Calculated properties

Task: estimate the HSE06 result for the yttrium vacancy in C-type Y₂O₃ (charge 0, spin 1/2, on the Y site with 6 O at a mean 2.28 Å, about C2 symmetry, nucleus: Y with 6 O at 2.16 to 2.57 Å, 2.57 Å from the atom with the most spin, mean of 2 alike) (remark: the isotropic part lacks core polarization).
Answer: isotropic hyperfine constant a of yttrium-89 1.13 MHz and axial component b of the ⁸⁹Y hyperfine tensor (where A∥ = a + 2b) -0.23 MHz